## bare Si(100), with buckled dimers (p(2×2)), surface Si atom (bonded to H and 3 Si, and to Al of the adsorbate; 0.4 Å below the adsorbate-free surface's top heavy atom) beside intact adsorbed AlHMe2, coverage 0.85 per nm²
r2SCAN on r2SCAN+rVV10 geometries results
remark: at best metastable, as a reacted form is lower
Bader charge of Si (ground state): 0.26 e
Bader charge of Si (with the core hole, counting its charge): -0.63 e

## substitutional defect Mo_Hf in an unsupported 1T-HfSe$_2$ sheet one monolayer thick
r2SCAN+rVV10 + SOC results
remark: depends on the cell's size; such values missed their lab check
transition level above valence band (+2/0): -0.69 eV
transition level below conduction band (+2/0): 1.47 eV
transition level relative to the vacuum level (+2/0): -6.40 eV

## N on O's site in amorphous InGaZnO4 of low density (5.53 g/cm³), charge -1, as a nitride ion, with N bonded to Zn at 1.97 Å, Zn at 2.00 Å, In at 2.08 Å, In at 2.12 Å
r2SCAN results
remark: a learned potential made the glass
highest harmonic wavenumber of the defect's atoms, with the host held: 636 cm-1
Bader charge of that N: -1.50 e

## adsorbed CO on the Si-terminated (112) surface of tetragonal WSi$_2$, 1.24 nm² of surface per periodic cell
rev-vdW-DF2 results
remark: not checked against measurements; the surface itself rearranges; at best metastable in rev-vdW-DF2; lies above a mixture of thinner and denser layers in rev-vdW-DF2
mean adsorption energy per adsorbate (negative if bound) (9.6 per nm²): -0.67 eV

## α-cristobalite SiO$_2$(101) at a single-silanol coverage of 4.9 groups/nm², etch step (*O)3SiBr + HF(g) + H2O(g) → (*O)2SiBrF + *OH + H2O(g) (HF breaking the Si-O back bond, with H2O as the proton's relay), computational cell spanning 1.63 nm² in the surface plane
HSE06-D3(BJ)//r2SCAN+rVV10 with a ωB97M-V cluster correction results
remark: r2SCAN+rVV10 missed its lab check on barriers
activation barrier (from the adsorbed state): 1.49 eV
transition-state energy (relative to the separated reactants): 0.25 eV
reverse barrier (from an intermediate): 0.42 eV

## bixbyite In2O3 [Ia-3], Mo on In's site, on the In site with 6 O neighbours at a mean 2.19 Å, net spin 1 μB at charge +2 and 2 μB at charge +1, in a metastable form at charge +2
HISS results
remark: such barriers missed their lab check, and real ones can be far lower
Marcus capture barrier (electron capture at charge +2): 0.00 eV

## gas-phase reaction Si(OH)(OMe)3 → Si(OH)(OMe)2 + OMe
r2SCAN-D4//PBE0-D3(BJ) results
remark: not checked against measurements
bond dissociation enthalpy at 298 K: 480.2 kJ/mol

## vacuum-separated ZrO$_2$ (011) slab containing 8 cation planes and constructed from the non-centrosymmetric orthorhombic structure (space group Pca2_1), polar axis: c, adsorbed H$_2$O: 3 per face, cell area: 38 Å²
one-shot HSE06 on r2SCAN+rVV10 orbitals and geometries results
remark: not checked against measurements; sensitive to the arrangement of H; the k-mesh can miss a band edge
ionisation energy (polarization's positive face): 5.73 eV
ionisation energy (polarization's negative face): 7.79 eV
electron affinity (polarization's positive face): 1.48 eV
electron affinity (polarization's negative face): 3.54 eV
theoretical band gap (counting any surface states): 4.25 eV

## 3C-SiC, sodium substituting for carbon (Na$_{\mathrm{C}}$)
HSE06 results
remark: a less sure level
zero phonon line (hole capture at charge +2): 1.13 eV
relaxation energy (hole capture at charge +2): 0.23 eV
mean phonon energy (hole capture at charge +2): 66 meV
classical barrier to nonradiative capture (hole capture at charge +2): 0.86 eV
emission peak if radiative (hole capture at charge +2): 0.89 eV
emission width at 300 K (hole capture at charge +2): 0.31 eV

## non-crystalline Ga-Zn oxide of metal composition Ga:Zn = 1:2, Zn atom (neighbours O at 1.94, 1.95, 2.01 and 2.09 Å; nearest metal Zn at 2.85 Å; 4.9 Å from the defect) at an O vacancy (charge +1; the missing O was bonded to 1 Ga and 2 Zn; nearest metals Ga at 1.9 Å, Zn at 2.2 Å, Zn at 2.3 Å, Zn at 3.3 Å and Zn at 3.4 Å)
r2SCAN results
remark: a learned potential made the glass; this form is never the stable one in HSE06
net s spin on the atom (in its PAW sphere): 0.003 electrons
net p spin on the atom (in its PAW sphere): 0.003 electrons
net d spin on the atom (in its PAW sphere): 0.002 electrons

## bare Ru(0001) slab, O atom (bonded to C, and to Ru of the surface) of intact adsorbed HCOOH, surface coverage 0.99 nm⁻²
r2SCAN ΔSCF on r2SCAN+rVV10 geometries results
remark: at best metastable, as a reacted form is lower
core-level O 1s binding energy (from the Fermi level, calibrated to one measured line): 532.37 eV

## reaction 25 NiSi(s) + Ni(acac)2(g) → 13 Ni2Si(s) + 2 SiO2(s) + 10 SiC(s) + 7 H2(g), acac: acetylacetonate
rev-vdW-DF2 results
remark: this method missed its lab check, putting depositions too far uphill
electronic reaction energy: -10.33 eV
reaction free energy with each gas at 1 bar (200 °C): -14.33 eV
reaction free energy with each gas at 1 bar (300 °C): -14.87 eV
reaction free energy with each gas at 1 bar (400 °C): -15.39 eV

## Cu [Fm-3m], free-standing 0.85 nm diameter [111] nanowire, 31 atoms per repeat, 300 K, current along the wire
r2SCAN results
remark: not checked against measurements
ballistic conductance (Fermi level shifted by -0.2 eV): 4.17 G₀
ballistic conductance (Fermi level shifted by -0.1 eV): 6.25 G₀
ballistic conductance (Fermi level shifted by +0.1 eV): 6.33 G₀
ballistic conductance (Fermi level shifted by +0.2 eV): 4.87 G₀

## SiHI2 adsorbed on Mo/Si-terminated tetragonal MoSi2(110)
rev-vdW-DF2 results
remark: some starts fell apart, so it may be short-lived
net Bader charge on the adsorbate: -0.45 e
work function change on adsorption (one adsorbate per 1.25 nm²): 0.17 eV
highest harmonic wavenumber of the adsorbate: 2040 cm-1

## epitaxial V film lattice-matched in plane to single-layer MoS$_2$, 3 ML coverage
r2SCAN+rVV10 results
work function: 3.41 eV
shortest distance from the first layer to substrate S: 2.34 Å
Bader charge per atom of the first layer: 0.65 e
magnitude of the top layer's Hirshfeld spin moment per atom: 2.18 μB
top layer's d-band centre relative to the Fermi level: 0.90 eV

## α-GaN, nitrogen vacancy (V$_{\mathrm{N}}$), spin state with total moment 0 μB for defect charge +1 and 1 μB for defect charge 0
r2SCAN results
remark: one charge would lose its carrier to a band; from an extrapolated curve; such values missed their lab check
relaxation energy (charge 0, from the geometry of charge +1): 0.64 eV
Huang Rhys factor (charge 0, from the geometry of charge +1): 23

## elementary step SiH$_3$I* → SiH$_2$I* + H* at the Si/Ti-terminated (0001) surface of Ti$_5$Si$_3$
harmonic transition-state theory on rev-vdW-DF2 results
remark: this method missed its lab check on barriers; the program warned about an electronic state; an adsorbate has partly split; the barrier may be too low, as DFT didn't follow the whole path; it probably has a faster way to split
log10 of the forward rate constant in s⁻¹ (200 °C): 9.9
log10 of the forward rate constant in s⁻¹ (300 °C): 10.5
log10 of the forward rate constant in s⁻¹ (400 °C): 11.0

## O⁻ production by DEA to gas-phase GaO$_2$ with GaO as the neutral fragment
PBE0-D3(BJ)//ωB97X-D3(BJ) results
remark: not checked against measurements
thermochemical threshold energy at 0 K: 1.66 eV

## wurtzite GaN alloyed with Nd at 16.7% of the cation sites, zero stress, single Ga$_{40}$Nd$_8$N$_{48}$ SQS, homogeneous polarization switching via the nonpolar h-BN-like phase
PBEsol results
remark: not checked against measurements
switching barrier: 365.1 meV per formula unit
energy of the reversed state relative to the start, with the dopants left in place: 6.2 meV per formula unit
spontaneous polarization (half the charge switched along c): 119.8 μC/cm²

## gaseous Sn(dmamp)2, name: bis(1-dimethylamino-2-methyl-2-propoxo)tin
ωB97M-V without VV10//ωB97X-D3(BJ) results
remark: not checked against measurements
mean static electronic polarizability: 31.8 Å³

## a (111) superlattice of perovskite SrTiO3 and SrHfO3, 1 and 3 cation planes in turn, stress-free, space group P21/c, pseudocubic axes a ≤ b ≤ c
PBEsol on r2SCAN+rVV10 geometries results
remark: not checked against measurements
mean Born effective charge of Sr along a: 2.48 e
mean Born effective charge of Sr along b: 2.53 e
mean Born effective charge of Sr along c: 2.53 e
mean Born effective charge of Ti along a: 6.29 e
mean Born effective charge of Ti along b: 6.17 e
mean Born effective charge of Ti along c: 6.17 e

## gaseous TaH2Cl3, name: trichlorodihydridotantalum
binary-encounter-Bethe (BEB) theory on Hartree-Fock orbitals with an ωB97M-V threshold results
remark: not checked against measurements; Hartree-Fock's electronic state may differ from DFT's
total electron-impact ionization cross section at 12 eV: 0.163 Å²
total electron-impact ionization cross section at 15 eV: 1.21 Å²
total electron-impact ionization cross section at 20 eV: 4.79 Å²
total electron-impact ionization cross section at 30 eV: 9.39 Å²
total electron-impact ionization cross section at 50 eV: 12.9 Å²
total electron-impact ionization cross section at 70 eV: 13.6 Å²

## gas-phase dissociative electron attachment e⁻ + HfCpMe → HfCp + CH3⁻
PBE0-D3(BJ)//ωB97X-D3(BJ) results
remark: not checked against measurements
thermochemical threshold energy at 0 K: 3.14 eV

## a-InGaZnO (In:Ga:Zn = 1:1:4), Zn atom (bonded to 3 O; to 4 O without the defect; 1.69 Å from the defect) at an O vacancy (charge 0; the missing O was bonded to 1 In and 3 Zn; nearest metals Zn at 1.5 Å, Zn at 1.7 Å, Zn at 1.8 Å, In at 2.3 Å and Zn at 3.3 Å)
r2SCAN results
remark: not checked against measurements; a learned potential made the glass; with the core hole its sign may differ
initial-state Zn 1s binding-energy shift (relative to its element's mean in the defect-free film): 0.43 eV
initial-state Zn 1s binding-energy shift (relative to the same atom without the defect): 0.95 eV

## AlMe3 adsorbed on fluorinated bixbyite Y2O3(111), with 9.3 F per nm², intact molecule, surface coverage 0.52 nm^-2
r2SCAN+rVV10 results
remark: one of several forms of this termination
shortest bond from adsorbate C to surface Y: 2.80 Å
shortest bond from adsorbate Al to surface O: 1.82 Å
largest change in Al-C bond length on adsorption: 0.081 Å

## the reaction CCHCHCHCCHCHC* → CCHCHCHC* + CHCHC* on Rh(111) precovered with 3.0 I per nm², 1.01 nm² cell
rev-vdW-DF2 results
remark: this method missed its lab check on clean surfaces' barriers
activation barrier from the adsorbed reactant: 1.16 eV
reverse activation barrier from the separately adsorbed products: 1.45 eV
energy of the transition state less that on the clean surface, both relative to the gas: 0.65 eV

## RuAl [Pm-3m], Li migration by the vacancy mechanism, on Al's site, paired with a vacancy of Al
PBEsol on r2SCAN geometries results
remark: the same calculation in r2SCAN missed its lab check; a structure wasn't relaxed in its final electronic state; an upper bound; the vacancy wasn't relaxed in its final electronic state
activation energy of diffusion at a fixed vacancy concentration: 2.92 eV

## 5-layer MoSe$_2$ with AbA BcB AbA BcB AbA stacking, bottom-up stacking notation, uppercase anions
r2SCAN+rVV10 results
remark: not checked against measurements
interlayer binding energy (per interface): 21.73 meV/Å²

## cubic GaAs, gallium on the arsenic site (Ga$_{\mathrm{As}}$), charge state +1, total spin 3/2, approximate point group Td (-43m)
HSE06 results
remark: the ground state is unsure
net spin on all the As atoms: 1.08 electrons
net spin on all the Ga atoms: 1.92 electrons

## oxygen vacancy near the a-Al$_2$O$_3$/a-InGaZn$_4$O$_7$ interface, 0.7 Å into the amorphous Al2O3 from interface 1, total charge +1, reaction: H in the O vacancy → the vacancy + H on a nearby anion
r2SCAN + harmonic transition-state theory results
remark: one path at one site in one model; the products have a lower arrangement; only H's modes are counted; no tunnelling; not checked against measurements
kinetic isotope effect on the reverse rate, hydrogen over deuterium (at 125 °C): 4.1
kinetic isotope effect on the reverse rate, hydrogen over deuterium (at 400 °C): 2.3

## orthorhombic Ni$_2$Sc$_3$Si$_3$ [Cmcm], structure optimized with r2SCAN, axes chosen so that c > b > a
LAK results
ballistic conductance per area (across the (001) plane): 0.203 ×10¹⁵ S/m²
ballistic conductance per area (across the (100) plane): 0.298 ×10¹⁵ S/m²
ballistic conductance per area (across the (010) plane): 0.292 ×10¹⁵ S/m²
ballistic conductance per area (across the (110) plane): 0.298 ×10¹⁵ S/m²
ballistic conductance per area (across the (101) plane): 0.290 ×10¹⁵ S/m²
ballistic conductance per area (across the (011) plane): 0.263 ×10¹⁵ S/m²

## zinc-blende AlP [F-43m], interstitial Mo
DD-RSH-CAM results
remark: a lower state may be missing; a charge may not be stable; this method missed its lab check
highest stable charge: 3 e